Calculated properties

[a mean-field microkinetic model on r²SCAN+rVV10//rev-vdW-DF2 (worse than guessing on published processes)] Cp2Ni/H2O thermal ALD process for Ni on a Ni(111) surface, doses: 10 Pa for 2 s then 100 Pa for 10 s, with 5 s purges (remark: this model missed its lab check; the model has no sink for the precursor's carbon, so any that stays limits growth): low-temperature edge of the ALD window for temperatures scanned from 50 to 400 °C = 350 °C
[a mean-field microkinetic model on rev-vdW-DF2 (worse than guessing on published processes)] thermal ALD of iridium on Ir(211) with Ir(CH2CHCH2)(CO)3 as the precursor, followed by O3 and then H2, doses: 10 Pa for 2 s then 100 Pa for 10 s then 100 Pa for 10 s, with 5 s purges (remark: this model missed its lab check; every site acts as a step edge in the model; the precursor already loosens a ligand as it lands; the model has no sink for the precursor's carbon, so any that stays limits growth; rests on which adsorbates are assumed to crowd each other; the precursor may go on decomposing, so the real window may end far lower; the film may be impure; by-products leave only because the model's crowding weakens their binding; near this end, growth that counts as self-limited may still rise with the dose): low-temperature edge of the ALD window for temperatures scanned from 50 to 400 °C = 75 °C
[a mean-field microkinetic model on optB88-vdW//rev-vdW-DF2 (worse than guessing on published processes)] thermal ALD of CoSi2 on Co/Si-terminated CoSi2(110) from Co(tmeda)Cl2, then SiH4, then H2, doses: 10 Pa for 2 s then 100 Pa for 10 s then 100 Pa for 10 s, with 5 s purges, tmeda: tetramethylethylenediamine (remark: this model missed its lab check; growth from the precursor alone may be false; the model has no sink for the precursor's carbon, so any that stays limits growth; some by-products' volatility is assumed; saturation is unsure, as dense layers rebuild the surface; a dose's limit may be the assumed depth at some temperatures): low-temperature edge of the ALD window for temperatures scanned from 50 to 400 °C = 225 °C
[a mean-field microkinetic model on r²SCAN+rVV10//rev-vdW-DF2 (worse than guessing on published processes)] thermal ALD of Rh on Rh(100) using sequential pulses of Rh(hfac)(CO)2, O3 and H2, doses: 10 Pa for 2 s then 100 Pa for 10 s then 100 Pa for 10 s, with 5 s purges, hfac: hexafluoroacetylacetonate (remark: this model missed its lab check; the model has no sink for the precursor's carbon, so any that stays limits growth; saturation is unsure, as dense layers rebuild the surface; near this end, the cycles swing, perhaps falsely, and their mean is taken): low-temperature edge of the ALD window for temperatures scanned from 50 to 400 °C = 50 °C
[a mean-field microkinetic model on optB88-vdW//rev-vdW-DF2 (worse than guessing on published processes)] thermal ALD of Ru on Ru(10-15) from Ru(dmpd)2, then O3, doses: 10 Pa for 2 s then 100 Pa for 10 s, with 5 s purges, dmpd: 2,4-dimethylpentadienyl (remark: this model missed its lab check; every site acts as a step edge in the model; the precursor already loosens a ligand as it lands; the model has no sink for the precursor's carbon, so any that stays limits growth; saturation is unsure, as dense layers rebuild the surface): low-temperature edge of the ALD window for temperatures scanned from 50 to 400 °C = 250 °C